Computed values

| Formula | Space group | Theory | Remark | Result |
|---|---|---|---|---|
| Ir2HfAl | P4/mmm | r²SCAN | - | heat of formation -1.01 eV atom⁻¹ |
| Sr2GeAsN | P21/m | r²SCAN | - | mean atomic volume 23.6 A^3/atom |
| Mn₂Co₅Ga₃ | No. 166 | r²SCAN | metallic, and in good metals electrons carry most of the heat | B/G 1.94; longitudinal speed of sound 5.89 km/s; vt 3.25 km/s; vm 3.63 km/s; Debye temperature θD 477 K; κ_min 1.3 W m-1 K-1 |
| Y₄Mo₂Si₃C₃ | No. 15 | r²SCAN | - | Y 4d electron count per atom (filled states) 2.1; Mo 4d electron count per atom (filled states) 5.1; molybdenum 4d band centre (filled states only, Fermi level at zero) -3.08 eV; Si 3p electron count per atom (filled states) 2.9; silicon 3p band centre (filled states only, Fermi level at zero) -3.38 eV; C 2p electron count per atom (filled states) 3.2 |
| Cs₂CeTe₃O₁₂ | No. 166 | r²SCAN | - | Te 5s electron count per atom (filled states) 0.7; VBM-referenced center of mass of the occupied Te 5s partial DOS -9.59 eV; Te 5p electron count per atom (filled states) 1.2; VBM-referenced center of mass of the occupied Te 5p partial DOS -5.50 eV; O 2p electron count per atom (filled states) 5.0; VBM-referenced center of mass of the occupied O 2p partial DOS -2.13 eV |
| Rb₃AgMo₂O₈ | No. 164 | r²SCAN | - | energy separation between the two highest valence bands 0.00 eV |
| SrSiN2 | I-42d | r²SCAN | - | mh (∥ ab) 1.1 mₑ; hole mass parallel to the c-axis 3.0 mₑ |
| Li2Ca2P6O18·8H2O | P-1 | r²SCAN | - | electron effective mass 0.55 mₑ |